DFT results

Task: estimate the RPBE+D3 result for an atomically thin sheet of Bi2SSeTe (R3m) (1-layer) (remark: doubtful).
Answer: ionization potential 5.93 eV